Simulation summary

crystal & space group & case & method & remark & result \\
\hline
amorphous In-Ga-Zn oxide (In:Ga:Zn = 1:4:1) & - & O atom (neighbours Ga at 1.81 Å (which has 4 O), Zn at 1.94 Å (4 O), In at 2.01 Å (5 O)), defect-free, quenched sample 3 & HSE06 ΔSCF on r2SCAN geometries & not checked against measurements; a learned potential made the glass & O 1s XPS binding energy shift vs. the mean over O atoms in the defect-free film -0.51 eV \\
a-InGaZnO (In:Ga:Zn = 2:3:1) & - & Ga atom (with a share of the trapped electrons; neighbours O at 1.86, 1.88 and 1.89 Å; nearest metal Zn at 2.45 Å; 1.65 Å from the defect) at an O vacancy (charge 0; the missing O was bonded to 2 In, 1 Ga and 1 Zn; nearest metals Zn at 1.6 Å, Ga at 1.7 Å, In at 2.4 Å, In at 2.6 Å and In at 3.5 Å) & r2SCAN ΔSCF & not checked against measurements; a learned potential made the glass & Ga 2p XPS binding energy shift vs. the mean over Ga atoms in the defect-free film -0.63 eV \\
Mo diffusion along the Σ = 9 (114)[1-10] symmetric tilt boundary in body-centered cubic W & - & - & RPBE & the same calculation in r2SCAN missed its lab check & Q ∥ [1-10] (incl. any defect formation) 2.62 eV; Q ∥ [22-1] (incl. any defect formation) 3.25 eV; change in diffusion activation energy from bulk to boundary (direction of lowest activation energy) -2.20 eV; lowest grain-boundary diffusion activation energy relative to bulk, including the segregation energy -2.38 eV \\
polar orthorhombic (Pca21) ZrO2 with Ba on 6.25% of the cation sites and compensating vacancies on 3.12% of the O sites & - & (111) film at 0% biaxial strain, one quasi-random Zr30Ba2O62 cell, uniform polarization reversal with oxygen crossing the cation planes, through Pbcm & LDA & not checked against measurements & energy barrier to polarisation reversal, ΔE_b 114.6 meV per formula unit; ΔE(reversed − initial), same dopant site occupancy 0.1 meV per formula unit; c-axis spontaneous polarization, half the polarization change on switching 59.8 μC cm⁻² \\
amorphous In-Zn-O with In:Zn = 1:2 & - & In atom (bonded to 5 O; 3.77 Å from the defect) at an O vacancy holding one H (charge -1; as H on metal; the missing O was bonded to 4 Zn; nearest metals Zn at 1.8 Å, Zn at 1.8 Å, Zn at 2.0 Å, Zn at 2.1 Å and Zn at 2.9 Å) & r2SCAN & not checked against measurements; a learned potential made the glass; it may ionize in a larger cell; metals trap two of the electrons, and in HSE06 such forms are almost never as stable as charge +1; without the cell's charged background, about 0.2 eV higher per unit of positive charge; with the core hole its sign may differ & initial-state ΔBE(In 1s) vs. the In mean in the defect-free film 0.19 eV; initial-state chemical shift of the In 1s XPS binding energy from the same atom's defect-free value 0.03 eV \\
amorphous InGaZnO₄ with a surface OH density of 6.9 nm⁻² & - & reaction O-H* + SiH2Cl2 → O-SiH2Cl* + HCl (first ligand exchange), slab area 1.16 nm² per cell & HSE06-D3(BJ)//r2SCAN+rVV10 & not checked against measurements; one patch of a glass that a learned potential made & adsorption energy E_ads of the reactant (negative = exothermic) -1.13 eV; net energy change from isolated reactants to isolated products -0.51 eV; E(separated products) − E(separated reactants) at the best site found -0.70 eV; energy of the adsorbed products relative to the separated reactants, prior to desorption -1.07 eV; desorption energy of the gas-phase product 0.55 eV \\
CO adsorption on Si(100)-2×1 with a single Br on each atom of every dimer & - & undissociated, 0.85 molecules/nm² & HSE06-D3//r2SCAN+rVV10 & not checked against measurements & E_slab+ads − E_slab − E_ads,free -0.13 eV \\
gas-phase oxidative addition of H₂O to Ir(Me-amd)(CO) to give IrH(Me-amd)(OH)(CO) & - & Me-amd: N,N'-dimethylacetamidinate & transition-state theory with Eckart tunneling on ωB97M-V//ωB97X-D3(BJ) & this method missed its lab check on rates; overstated, as the saddle lies below the reactants; may be far slower at low pressure & log10 k at 100 °C (high-pressure limit, k in cm³ molecule⁻¹ s⁻¹) -10.0; log10 k at 200 °C (high-pressure limit, k in cm³ molecule⁻¹ s⁻¹) -10.8; log10 k at 300 °C (high-pressure limit, k in cm³ molecule⁻¹ s⁻¹) -11.3; log10 k at 400 °C (high-pressure limit, k in cm³ molecule⁻¹ s⁻¹) -11.6 \\
clean (100) facet of the cubic polymorph of TaN (distorted structure) & - & surface Ta atom (bonded to H and 5 N; 0.6 Å below the adsorbate-free surface's top heavy atom; one of 3 alike) beside intact adsorbed SiH3(NiPr2), θ = 0.65 nm⁻² & RPBE ΔSCF on r2SCAN+rVV10 geometries & its lab check passed, but had no case like this; the thin slab distorts; the surface is metastable, as it has a lower form; the slab is probably too thin, so it may be 0.4 eV off; its calibration, in a metal, may not carry over; at best metastable, as a reacted form is lower & binding energy of the Ta 4f7/2 photoemission line (zero at the Fermi level, calibrated using one measured line) 23.62 eV \\
zinc monoxide & - & gold on the zinc site (Au_Zn), total magnetization (μB): 0 for q = +1, 1 for q = 0 & HSE06 + one-dimensional multiphonon theory & a lower electronic state was found; one vibration describes it poorly; near or past the s-wave limit, so it only shows fast capture; such values missed their lab check badly, and real capture can be far faster & direct MPE hole capture cross section at 300 K (initial charge 0) 3.1e-14 cm²; direct MPE hole capture cross section at 150 K (initial charge 0) 4.7e-14 cm²; direct MPE hole capture cross section at 450 K (initial charge 0) 2.2e-14 cm²; direct multiphonon hole capture coefficient at 300 K for the defect in charge state 0 2.7e-07 cm³/s; thermal activation energy of σ_p near 300 K, hole capture by the defect in charge state 0 -0.02 eV \\
cyclo[CH₂CHCHCHCHCH](ads) on Ir(100) & - & - & rev-vdW-DF2 & - & Bader charge on the adsorbate (net) -0.12 e; adsorbate-induced work function change, one adsorbate per 1.19 nm² -0.95 eV; maximum harmonic vibrational wavenumber of the adsorbate 3089 cm-1 \\
monoclinic HfO2(010) between TiN(001) electrodes with 7.5 more O per nm² & - & added O atom (bonded to 4 Ti at 1.98 to 2.27 Å; 0.3 Å into the electrode from the electrode's outer plane) at interstitial O (0.3 Å into the electrode from the electrode's outer plane) in a stack & r2SCAN ΔSCF & atoms' shifts narrowly missed their lab check; one small model of the interface; includes a wider rearrangement of the stack; atoms move off their sites; the shift's zero is unsure by a few tenths of an eV; includes this model's interface dipole & O 1s binding energy shift referenced to the average in defect-free monoclinic HfO₂(010) at 3–5.5 Å from the metal -0.27 eV \\
bare (10-10) face of AlN & - & reaction AsH3(g) → AsH2* + H* (dissociative adsorption; AsH2 goes to the Al atom and H to the N atom) at two bonded surface atoms (bare Al and bare N), slab area 1.23 nm² per cell & transition-state theory on RPBE//r2SCAN+rVV10 & r2SCAN+rVV10 missed its lab check on barriers & log10 of the gas-surface reaction rate per available site (s⁻¹) at a reactant partial pressure of 1 Torr and 1100 °C 2.3; log10 of the gas-surface reaction rate per available site (s⁻¹) at a reactant partial pressure of 1 Torr and 1350 °C 2.6; log10 of the gas-surface reaction rate per available site (s⁻¹) at a reactant partial pressure of 1 Torr and 1600 °C 2.9 \\
fluorinated anatase TiO₂(101) at 10.3 F/nm² & - & reaction Ti* + 4 F* + 2 HI(g) → Ti vacancy + TiF2I2(g) + 2 HF(g) at a top Ti atom (originally bonded to 4 O and 2 F), 1.16 nm^2 surface supercell & HSE06-D3(BJ)//r2SCAN+rVV10 & r2SCAN+rVV10 missed its lab check on which materials etch & overall energy of reaction per atom etched 4.11 eV \\
Ti(CH₃)Cl₃···N₂H₄ precursor complex on the gas-phase protolysis pathway to Ti(NH₂NH)Cl₃ + CH₄ & - & spin singlet & ωB97X-D3(BJ) & - & ΔS(298 K, 1 bar) relative to separated reactants -158.7 J/(mol K); sum of Hirshfeld charges on the atoms of the first reactant -0.23 e \\
amorphous In-Zn oxide (In:Zn = 5:1) & - & O atom (bonded to 2 In and 1 Zn; to 3 In and 1 Zn without the defect; 3.52 Å from the defect) at interstitial H (charge +1; as a hydroxyl; nearest metals Zn at 2.4 Å, In at 2.6 Å, In at 2.7 Å, In at 3.0 Å and In at 3.1 Å) & HSE06 on r2SCAN geometries & such values missed their lab check; a learned potential made the glass & ¹⁷O quadrupole coupling constant (C_Q) 4.11 MHz \\
orthorhombic dinickel silicide & Pnma & chlorine atoms randomly occupying silicon lattice sites, 19% of Si sites, equivalent to 6.2 per 100 total lattice sites & PBEsol & many defects may have changed form on relaxing & DOS at E_F 0.50 states/(eV atom) \\
normal spinel magnesium aluminium oxide & - & iridium on the magnesium site (Ir_Mg) & r2SCAN & the spin is unsure & Ir site-projected magnetic moment inside the PAW augmentation sphere, defect charge +2 0.65 Bohr magnetons; Ir site-projected magnetic moment inside the PAW augmentation sphere, defect charge +1 1.41 Bohr magnetons; Ir site-projected magnetic moment inside the PAW augmentation sphere, defect charge 0 2.19 Bohr magnetons; Ir site-projected magnetic moment inside the PAW augmentation sphere, defect charge -2 0.83 Bohr magnetons \\
α-aluminum(III) oxide & R-3c & osmium on the aluminum site (Os_Al), charge +2, spin 3/2, about C3 symmetry, nucleus: Os with 6 O at 1.91 to 1.96 Å, part of the defect and with the most spin & DD-PBE0 on HSE06 geometries & transition-metal guests' couplings missed their lab check; the orbital term is left out, and may be large; the isotropic part lacks core polarization & dipolar hyperfine coupling constant T of ¹⁸⁹Os (A_∥ = A_iso + 2T) 0.80 MHz \\
Ru & Fm-3m & in shear on (111) along [-1-12], other stresses relaxed & r2SCAN & - & change in volume when sheared to 1.4% strain 0.0 %; change in volume when sheared to 3.5% strain 0.1 %; change in volume when sheared to 7% strain 0.2 % \\
W/Pd(2 ML)/Cu(100) (single adatom, pseudomorphic film) & - & - & RPBE & not checked against measurements; the adatom is metastable, as it's lower once it enters or rearranges the surface; it may sink or react before it hops; the adatom is partly embedded, or the surface buckles under it; probably depends on the cell's size; the added element's arrangement is assumed & activation energy for adatom exchange with a surface atom 0.183 eV \\
Zn4SeS3 & P-43m & Bi on S's site, an ordered alloy, with the pure elements as reservoirs & rev-vdW-DF2 with HSE06 band edges & not checked against measurements & formation energy (E_F = E_g/2) 3.78 eV; ground-state defect charge for E_F − E_V = E_g/2 0.00 e \\
amorphous SiO2 with 4.1 Si-CH3 per nm² & - & F atom (bonded to Si of the surface) of reacted hexafluorobutadiene (split into C5H3F5 (with CH3 from the slab, with no bond to the surface) and F (on Si)), coverage 0.69 per nm² & HSE06 ΔSCF on r2SCAN+rVV10 geometries & not checked against measurements; one small patch, and a learned potential made the glass; other products may be lower & F 1s core-level shift vs. gas-phase C₄F₆ (F bonded to C, F–C bond length 1.35 Å) -1.46 eV \\
a-InGaZnO (In:Ga:Zn = 3:2:1) & - & O atom (bonded to 3 In and 1 Zn at 2.01 to 2.29 Å), quenched, defect-free, sample ID 6 & HSE06 on r2SCAN geometries & such values missed their lab check; a learned potential made the glass & ¹⁷O quadrupole coupling constant (C_Q) 1.47 MHz \\
amorphous In2O3 & - & O atom (bonded to 4 In; 3.50 Å from the defect) (the lower in shift of 2 such) at an O vacancy (charge +2; the missing O was bonded to 3 In; nearest metals In at 2.2 Å, In at 2.3 Å, In at 2.4 Å, In at 3.1 Å and In at 3.2 Å) & r2SCAN & not checked against measurements; a learned potential made the glass; without the cell's charged background, about 0.2 eV higher per unit of positive charge; with the core hole its sign may differ & initial-state ΔBE(O 1s) vs. the O mean in the defect-free film 0.10 eV; initial-state chemical shift of the O 1s XPS binding energy from the same atom's defect-free value -0.03 eV \\
elementary step CH₂C(O)CHCO* + * → CH₂C(CH)O* + CO* on Pt(111) & - & - & harmonic transition-state theory on r2SCAN+rVV10//rev-vdW-DF2 & the same calculation in rev-vdW-DF2 missed its lab check on barriers & decadic logarithm of the forward rate coefficient in s⁻¹ at 200 °C 3.7; decadic logarithm of the forward rate coefficient in s⁻¹ at 300 °C 5.6; decadic logarithm of the forward rate coefficient in s⁻¹ at 400 °C 6.9; common logarithm of the rate constant of the back reaction in s⁻¹ per site, at 300 °C and unit coverages 0.1 \\
vapor-phase ligand metathesis of RuH(O)F₃ with SiH₄ giving RuH₂(O)F₂ and SiH₃F & - & - & ωB97X-D3(BJ) & a species has a lower, rearranged form & internuclear separation of the reacting Ru–F bond in the first reactant 1.85 Å; Mayer bond order of the reacting Ru-F bond in the first reactant 0.79; q_Hirshfeld(Ru) in the first reactant 0.88 e \\
O vacancy with added N near the amorphous Al₂O₃/amorphous InGa₃Zn₂O₈ interface & - & in the amorphous InGa₃Zn₂O₈, 1.1 Å away from interface 1 & TASK & one site in one model; includes a wider rearrangement of the stack; the same calculation in HSE06 missed its lab check & defect level (+3/+2) above E_V of a-InGa₃Zn₂O₈ 1.32 eV \\
Ge at the coincidence interface of Mo(110) with Si-terminated 3C-SiC(111) & - & substituting for Mo 3.1 Å from the interface plane, one solute atom per 0.84 nm², matched at 6:5 surface cells, rotated by 19.5°, SiC strained by 2.3% and 0.2% & r2SCAN & not checked against measurements; an idealized interface, with no sites tried inside the SiC & ΔE_seg (bulk Mo substitutional reference, negative = exothermic segregation) -0.16 eV \\
amorphous In-Zn oxide (In:Zn = 1:1) & - & In atom (bonded to 5 O; 3.20 Å from the defect) at an O vacancy with one H 2.2 Å away (charge -1; as H on metal; the missing O was bonded to 2 In and 1 Zn; the metals nearest to the vacant site are In at 1.6 Å, In at 1.8 Å, Zn at 2.3 Å, In at 3.2 Å and In at 3.3 Å) & r2SCAN & such values missed their lab check, which had only other elements; a learned potential made the glass; the structure isn't a minimum in HSE06; it may ionize in a larger cell; metals trap two of the electrons, and in HSE06 such forms are almost never as stable as charge +1 & C_Q(¹¹⁵In) 296 MHz; electric field gradient asymmetry parameter 0.74 \\
MoP & P-6m2 & Sc migration by the vacancy mechanism, on Mo's site, paired with a vacancy of Mo & optB86b-vdW on r2SCAN geometries & not checked against measurements; a structure wasn't relaxed in its final electronic state & E_b(solute–vacancy), with E_b > 0 for attraction 0.08 eV \\
gas-phase dissociative electron attachment e⁻ + BMe2(NC4H8) → BMe2 + NC4H8⁻ & - & ligand: pyrrolidino & ωB97M-V//ωB97X-D3(BJ) & not checked against measurements & 0 K thermochemical threshold energy 4.86 eV \\